Simulation summary

- AlIr2Mg2 in Immm, No. 71: r2SCAN meta-GGA abs(C_Q) for Ir 827 MHz, highest ν_NQR(Ir) 416 MHz
- CaCu2O4 in I4_1/a, No. 88, hole transport: HSE06 with spin–orbit coupling (remark: The holes are so heavy that they may hop rather than move in bands, which the calculation assumes) maximum PF/τ at room temperature 24 ×10¹⁰ W/(m K² s), maximum PF/τ at 600 K 28 ×10¹⁰ W/(m K² s), maximum PF/τ at 900 K 27 ×10¹⁰ W/(m K² s)
- Co5Ti4W in P4/mmm, No. 123: r2SCAN with spin–orbit coupling W orbital moment for magnetization along the c axis -0.087 μ_B
- Bi4Se3Te3 in Cm, No. 8: r2SCAN with spin–orbit coupling (remark: The undoped crystal's own electrons and holes change the coefficient by 10 μV/K or more up to 10¹⁸ per cm³ at 300 K, up to 10¹⁹ at 600 K and up to 10²⁰ at 900 K, and the second set's often at heavier doping and lower temperature too. Those values, of which some even have their sign reversed, hang on the gap, and on giving electrons and holes the same relaxation time. r2SCAN usually makes a gap too narrow. HSE06 gives these bands a gap of 0.21 eV) S (undoped, 300 K) -7 μV/K, S (undoped, 600 K) -9 μV/K, S (undoped, 900 K) -15 μV/K